When the (010) surface plane of Ba<sub>2</sub>InBi in Amm2 (10.6 Å thick layer) is calculated with PET-OMat-S (machine-learned potential), the γ<sub>surf</sub> is 0.42 J/m^2.